{"compound": "Ba2SiF8", "space_group": "C2/m", "method": "PBEsol+D3", "volume per atom [A^3/atom]": 16.0}